{"formula": "[Ru(C₂H₆O₇P₂)(H₂O)₄] species in an aqueous medium", "case": "octahedral, singlet, ligand bound by 2 phosphoryl O, protonated at alcohol O and phosphoryl O ×2; ligand, in any protonation state: 1-hydroxyethane-1,1-diphosphonate", "xc": "ωB97M-V/SMD//B3LYP-D4 with 12 explicit outer waters", "sum of IAO charges on the outer-shell water molecules [e]": 0.19}
{"formula": "amorphous gallium zinc oxide with an atomic Ga:Zn ratio of 1:2", "case": "Ga atom (bonded to 4 O; 2.50 Å from the defect) at interstitial H (charge -1; as H on metal; nearest metals Zn at 1.6 Å, Zn at 1.7 Å, Ga at 2.5 Å, Zn at 2.9 Å and Zn at 2.9 Å)", "xc": "HSE06 on r2SCAN geometries", "remark": "such values missed their lab check; a learned potential made the glass; usually not the lowest form at this charge; includes a lasting rearrangement of the glass", "gallium-71 quadrupolar coupling C_Q [MHz]": 12.2}
{"formula": "amorphous indium zinc oxide with an atomic In:Zn ratio of 2:1", "case": "O atom (neighbours Zn at 1.96 Å (which has 4 O), In at 2.16 Å (5 O), In at 2.31 Å (5 O), In at 2.38 Å (6 O); 2.37 Å from the defect) at an O vacancy (charge +2; the missing O was bonded to 4 In; nearest metals In at 2.0 Å, In at 2.1 Å, In at 2.3 Å, In at 2.6 Å and In at 3.4 Å), 1 eV smearing, energy calibration from the experimental ZnO peak position", "xc": "LAK with a full core hole on r2SCAN geometries", "remark": "such values missed their lab check; a learned potential made the glass", "photon energy at which the O K-edge absorption cross section first reaches 0.25 Mb [eV]": 531.00, "intensity-weighted mean energy of the O K-edge absorption (528–548 eV) [eV]": 537.99, "E_peak (O K-edge XAS, peak 1 of 3) [eV]": 533.7, "absorption peak position E_peak at the O K edge (peak 2 of 3) [eV]": 537.7, "E_peak (O K-edge absorption, peak 3 of 3) [eV]": 544.0}
{"formula": "Ta/Ru(0001) (single adatom, 3% biaxial compression)", "xc": "r2SCAN+rVV10", "remark": "this method missed its lab check on metal adatoms", "adatom adsorption energy, E_ads = E(slab+atom) − E(slab) − E(atom) [eV]": -7.780}
{"formula": "metathesis reaction ScCl₃ + SiF₄ → ScCl₂F + SiClF₃ in the gas phase", "xc": "transition-state theory with Eckart tunneling on PW6B95-D3(BJ)//ωB97X-D3(BJ)", "remark": "not checked against measurements; part of the path wasn't followed, so the barrier may be higher", "log10 k at 100 °C (high-pressure limit, k in cm³ molecule⁻¹ s⁻¹)": -15.1, "log10 k at 200 °C (high-pressure limit, k in cm³ molecule⁻¹ s⁻¹)": -14.9, "log10 k at 300 °C (high-pressure limit, k in cm³ molecule⁻¹ s⁻¹)": -14.8, "log10 k at 400 °C (high-pressure limit, k in cm³ molecule⁻¹ s⁻¹)": -14.6}
{"formula": "gas-phase abstraction from TaCl₅ by GeH₃ to form TaCl₄ and GeH₃Cl", "xc": "PW6B95-D3(BJ)//ωB97X-D3(BJ)", "remark": "the same calculation in ωB97M-V missed its lab check on activation energies; strong spin-orbit coupling is left out", "activation enthalpy at 298 K relative to the separated reactants on the doublet surface [kJ mol⁻¹]": -37.4}
{"formula": "amorphous gallium zinc oxide with an atomic Ga:Zn ratio of 1:1", "case": "O atom (of a hydroxyl; neighbours Ga at 1.83 Å (which has 4 O), Zn at 2.00 Å (4 O); H at 1.035 Å; 1.04 Å from the defect) at interstitial H (charge +1; as a hydroxyl; nearest metals Ga at 2.3 Å, Zn at 2.3 Å, Ga at 2.4 Å, Ga at 2.6 Å and Zn at 2.8 Å)", "xc": "LAK with a full core hole on r2SCAN geometries", "remark": "such values missed their lab check; a learned potential made the glass", "oxygen K-edge absorption threshold shift ΔE relative to the same atom in the absence of the defect [eV]": 1.85, "ΔE_centroid (O K-edge XAS, relative to the same atom without the defect) [eV]": 1.02}
{"formula": "reaction Ir(acac)3* → Ir(CH₃C(O)CC(CH₃)O)(acac)2* + H* on Ir(111) predosed with 15.5 Zn per nm²", "case": "1.61 nm² cell, acac: acetylacetonate", "xc": "rev-vdW-DF2", "remark": "this method missed its lab check on clean surfaces' barriers; the barrier may be too high, as the path starts above the reactants' lowest state", "Ea from the adsorbed reactant [eV]": 2.54, "transition-state level on the energy profile, with the gas-phase reactant as zero [eV]": 2.03}
{"formula": "(Sc, V)-codoped t-ZrO₂ (P42/nmc) with dopants on 6.25% and 6.25% of cation sites, respectively", "case": "relaxed lattice parameters and positions (zero stress), one Zr₂₈Sc₂V₂O₆₄ SQS, no configurational averaging", "xc": "r2SCAN+rVV10", "remark": "this method missed its lab check", "total energy difference with respect to the polar Pca2_1 polymorph [meV per formula unit]": -19.8}
{"formula": "amorphous phase of In-Ga-Zn-O with 2:1:1 cation stoichiometry", "case": "Zn atom (bonded to 4 O; 3.75 Å from the defect) at interstitial H (charge +1; as a hydroxyl; nearest metals Ga at 2.4 Å, Ga at 2.6 Å, Ga at 2.8 Å, In at 3.1 Å and Zn at 3.1 Å)", "xc": "HSE06 on r2SCAN geometries", "remark": "such values missed their lab check; a learned potential made the glass", "C_Q(⁶⁷Zn) [MHz]": 29.8}
{"formula": "(Al, V) co-doped monoclinic HfO₂ (P21/c) with 9.38% Al and 9.38% V on the cation sites", "case": "relaxed lattice parameters and positions (zero stress), one Hf₂₆Al₃V₃O₆₄ SQS, no configurational averaging", "xc": "HSE06 on r2SCAN+rVV10 geometries", "remark": "not checked against measurements", "highest occupied energy level vs. that of the polar Pca2_1 polymorph, aligned on the anions [eV]": 0.10, "conduction band minimum relative to that of the polar Pca21 phase (aligned at the anions) [eV]": 0.38}
{"formula": "Pca21 ZrO₂ with N replacing 1.56% of the anions and F replacing 1.56% of the anions", "case": "stress-free conditions, Zr₃₂O₆₂NF computational cell, 32 formula units reversing polarization by the lowest-barrier unconstrained path located", "xc": "r2SCAN+rVV10", "average volume per cation in the transition-state structure [Å³]": 34.02, "calculated electronic band gap (at the transition state) [eV]": 4.40}
{"formula": "monolayer NbOFCl of NbOI₂ type, F-top and Cl-bottom", "case": "geometry optimization started from a polar phase", "xc": "HSE06 on r2SCAN+rVV10 geometries", "remark": "not checked against measurements; another form is lower than the polar one", "valence band maximum relative to the vacuum above (at 0.62 of the way from X to S) [eV]": -7.304, "Y-point conduction-band minimum (CBM) measured from the upper-surface vacuum level [eV]": -5.715}
{"formula": "monoclinic HfO₂", "case": "Lu_Hf–Ti_Hf center, charge +2, spin 3/2, about C1 symmetry, nucleus: Lu with 7 O at 2.14 to 2.29 Å, part of the defect, 3.89 Å from the atom with the most spin", "xc": "DD-PBE0 on HSE06 geometries", "∫(ρ↑ − ρ↓) dV over the atom's Voronoi cell [electrons]": -0.004}
{"formula": "theta-Al2O3", "sg": "C2/m", "case": "Si on Al's site, charge 0, spin 1/2, on the Al site with 4 O at a mean 1.77 Å, about C1 symmetry, nucleus: O with 3 Al at 1.77 to 1.85 Å, 3.22 Å from the atom with the most spin", "xc": "r2SCAN on HSE06 geometries", "remark": "this charge is never the stable one; in a test radical the isotropic part was over 25% off the all-electron value", "isotropic hyperfine parameter a for ¹⁷O [MHz]": -47.5, "uniaxial hyperfine constant b of the oxygen-17 nucleus (A∥ = a + 2b) [MHz]": -4.11}
{"formula": "free film of α-PbO2-type (Pbcn) TiO2", "case": "water chemical potential of -1.0 eV referenced to the isolated H2O molecule at 0 K, from bulk and surface energies alone", "xc": "r2SCAN on r2SCAN+rVV10 geometries", "remark": "the same calculation in r2SCAN+rVV10 missed its lab check; probably wrong, as the bulk phases come out in the wrong order", "thickness above which it is more stable than the rutile (P42/mnm) phase (at that phase's density) [nm]": 3.1}
{"formula": "W interstitial in a-Mo₂C", "case": "starting positions at the largest voids, after relaxation, mean over sites", "xc": "r²SCAN", "remark": "a learned potential made the glass", "q_Bader(W) at the energy minimum [e]": 0.64, "V_Bader(W) at the energy minimum [Å³]": 14.5, "local magnetic moment of W in the relaxed position [μB]": 0, "minimum interatomic distance to W at its resting site [Å]": 2.06}
{"formula": "pristine InP(110)", "case": "O atom (in OH; bonded to H, and to In of the surface) of the adsorbed product of the step H2O → OH* + H* (H2O dissociates at a bond to H), areal coverage of 0.68 per square nanometer", "xc": "HSE06 ΔSCF on r2SCAN+rVV10 geometries", "remark": "not checked against measurements; the product may have lower forms", "ΔEB(O 1s) relative to O bound to 2 H in H₂O(g) [eV]": -5.39}
{"formula": "aqueous cleavage of the Si-O bond of Si(SiH3)3-OH (a cluster model of silicon) by acid hydrolysis with H3O⁺", "case": "1 M etchant, 3 more waters treated explicitly, associative channel", "xc": "r2SCAN-D4/SMD//B3LYP-D4", "remark": "this method missed its lab check; the change with temperature is unreliable; rough, as its top isn't a saddle; probably too high, as the hydronium must stay beside the bond", "log10 of the Eyring rate constant per bond (s⁻¹) at 80 °C and 1 M etchant": -0.8, "log10 of the Eyring rate constant per bond (s⁻¹) at 160 °C and 1 M etchant": -0.1}
{"formula": "layered hexagonal (held flat) ZnO with Be on 25% of the cation sites", "case": "clamped to the wurtzite phase's (0001) plane at +1% biaxial strain, one quasi-random Zn36Be12O48 cell", "xc": "LDA", "remark": "not checked against measurements", "relative energy with respect to the wurtzite film [meV per formula unit]": 226.2}
{"formula": "TiSi₂", "sg": "Fddd", "case": "free-standing 2.98 nm thick (001) film, a shortest and c longest, 14 atomic planes, 5.1 ordered N adatoms per nm² on the top side, I ∥ [11̄0] at 300 K", "xc": "r²SCAN", "remark": "not checked against measurements; magnetic here, unlike the bulk, perhaps spuriously; functionals differ widely on its moments", "G_ball/W [G₀/nm]": 18.2, "Sharvin conductance per unit cross section GSh/A [×10¹⁵ S/m²]": 0.474, "area-normalized ballistic conductance relative to bulk": 0.761, "ratio of electrical conductivity to that of the bulk for a common constant relaxation time": 0.561, "G↑/(G↑ + G↓) in the ballistic limit (↑ = majority spin) [%]": 50, "ballistic conductance normalised by that of the bare film for the same transport direction": 1.01}
{"formula": "Ta(NtBu)(NEt2)3 adsorbed on bare Si0.5Ge0.5(100), with buckled dimers (p(2×2))", "case": "molecular adsorption, coverage 0.41 nm⁻²", "xc": "r2SCAN+rVV10", "remark": "partly dissociated, with a bond stretched by over 18%; one random arrangement of the alloy", "total Bader charge summed over the adsorbate atoms, net of nuclear charge [e]": -0.33, "E_vac(after adsorption) − E_vac(before adsorption) [eV]": -0.96}
{"formula": "Si(100)-(2×1), with one NH2 and one H on each dimer, and every NH2 on the same side of the row", "case": "C atom (bonded to 3 H and C; one of 2 alike) of intact adsorbed AlMe2(OiPr), coverage 0.85 per nm²", "xc": "r2SCAN+rVV10", "bond distance R(C–H) [Å]": 1.09, "bonded C–C distance [Å]": 1.52, "height above the topmost non-hydrogen atom of the adsorbate-free surface [Å]": 3.4}
{"formula": "amorphous Ga-Zn oxide (Ga:Zn = 1:5)", "case": "O atom (bonded to 1 Ga and 3 Zn at 1.93 to 2.07 Å), defect-free, quenched sample 3", "xc": "HSE06 on r2SCAN geometries", "remark": "such values missed their lab check; a learned potential made the glass", "¹⁷O C_Q [MHz]": -2.57}
{"formula": "amorphous In-Ga-Zn oxide (In:Ga:Zn = 2:1:3)", "case": "O atom (bonded to 1 In and 3 Zn; 3.16 Å from the defect) at interstitial H (charge +1; as a hydroxyl; nearest metals Zn at 2.3 Å, Zn at 2.5 Å, Zn at 2.5 Å, Zn at 2.6 Å and Ga at 2.8 Å)", "xc": "r²SCAN", "remark": "not checked against measurements; a learned potential made the glass; without the cell's charged background, about 0.2 eV higher per unit of positive charge; with the core hole its sign may differ", "initial-state O 1s core-level binding energy shift relative to the O average in the defect-free film [eV]": -0.01, "ΔEB(O 1s, initial state) with respect to the same site in the defect-free cell [eV]": 0.06}
{"formula": "amorphous indium gallium oxide with an atomic In:Ga ratio of 1:2", "case": "O atom (bonded to 1 In and 2 Ga; 2.81 Å from the defect) at interstitial H (charge +1; as a hydroxyl; nearest metals Ga at 2.3 Å, In at 2.7 Å, Ga at 3.1 Å, In at 3.3 Å and Ga at 3.3 Å)", "xc": "LAK on r2SCAN geometries", "remark": "such values missed their lab check; a learned potential made the glass", "¹⁷O C_Q [MHz]": 5.29}
{"formula": "reactant complex of the gas-phase ligand exchange Cu(acac)2 + Al(C2H5)3 → Cu(C2H5)(acac) + Al(C2H5)2(acac)", "case": "doublet; acac: acetylacetonate", "xc": "ωB97X-D3(BJ)", "entropy relative to the separated reactants at 298 K and 1 bar [J/(mol K)]": -199.1, "sum of Hirshfeld atomic charges Σq over the fragment from reactant 1 [e]": 0.35, "integrated spin density on the atoms of reactant 1": 1.00}
{"formula": "amorphous In-Ga oxide (In:Ga = 3:1)", "case": "O atom (neighbours Ga at 1.85 Å (which has 4 O), Ga at 1.94 Å (5 O), In at 2.09 Å (5 O); 2.83 Å from the defect) at an O vacancy holding one H (charge +1; as H on metal; the missing O was bonded to 3 In; nearest metals In at 2.2 Å, In at 2.5 Å, In at 2.6 Å, In at 2.8 Å and Ga at 3.0 Å)", "xc": "LAK ΔSCF on r2SCAN geometries", "remark": "not checked against measurements; a learned potential made the glass; without the cell's charged background, about 0.2 eV higher per unit of positive charge", "O 1s binding energy relative to the average for oxygen in the defect-free film [eV]": 0.56}
{"formula": "GaP(110), otherwise clean", "case": "reaction CH3* + H* → CH4(g) (recombinative desorption) at two bonded surface atoms (Ga-CH3 and P-H), 1.25 nm² supercell", "xc": "r2SCAN+rVV10", "zero-point correction to the reaction barrier [eV]": -0.08, "ΔZPE (reactants → separated products) [eV]": 0.02}
{"formula": "clean RuAl(110)", "case": "ordered monolayer of the phosphonic acid C11H26NO3P (R-PO(OH)2 → RPO3H* + ½ H2, R = 11-aminoundecyl), 1-molecule cell, 3.99 molecules/nm²", "xc": "BEEF-vdW on rev-vdW-DF2 geometries", "remark": "not checked against measurements; r2SCAN+rVV10's magnetism here may be an artefact", "ΔE_rxn per molecule (vs uncoated surface + gas, negative if favourable) [eV]": -2.19, "φ (uncoated substrate) [eV]": 4.90}
{"formula": "a bilayer of GaSe-type Ga2SeTe (Te-Ga-Ga-Se from the bottom) on SnSe2 in AbC BccB stacking", "case": "sites lettered from the bottom, anions in capitals, strained to a common lattice", "xc": "rev-vdW-DF2", "remark": "not checked against measurements; rough, as the gap is nearly or fully closed; a negative gap means that bands overlap", "calculated electronic band gap [eV]": -0.03}
{"formula": "reaction SiH3Cl* → SiH3* + Cl* on Si-terminated MnP-type RhSi(011) (axes b < a < c) precovered with 4.4 PF3 per nm²", "case": "surface cell area 1.58 nm²", "xc": "RPBE//rev-vdW-DF2", "Ea of the reverse step, with the products adsorbed apart as the reference [eV]": 1.85, "transition-state level on the energy profile, with the gas-phase reactant as zero [eV]": 2.51}